Calculated properties

r2SCAN gives the 4H polytype of SiC containing 10^17.9 Al dopant atoms/cm³ after 1400 °C growth in a 10^−3 bar hydrogen ambient with anion share 1 followed by annealing at 1250 °C (remark: hydrogen from H2 or its compound with the anion, whichever gives it the lower chemical potential; an upper limit) a base-10 logarithm of the compensating charge per cubic centimeter of 12.
r2SCAN predicts that Cu₂O containing 10^15 N atoms/cm³, grown at 950 °C and anion richness 0.5 (0 = anion-poor, 1 = anion-rich) has a base-10 logarithm of the compensating charge per cubic centimeter of 16.54 and a dopant chemical potential relative to saturation of -0.463 eV.